First-principles data

At the r2SCAN+rVV10 level, an unsupported 8-cation-layer ZrO₂ (011) slab cleaved from the monoclinic P21/c phase (clean film held at -1.5% biaxial lattice strain) (remark: this method missed its lab check) shows a cation interlayer relaxation Δd_1,2 vs. bulk (counted from the surface inward, top and bottom averaged) of -8.8 %, a cation interlayer relaxation Δd_2,3 vs. bulk (counted from the surface inward, top and bottom averaged) of 1.0 %, a cation interlayer relaxation Δd_3,4 vs. bulk (counted from the surface inward, top and bottom averaged) of 0.4 % and a cation interlayer relaxation Δd_4,5 vs. bulk (counted from the surface inward, top and bottom averaged) of -0.1 %.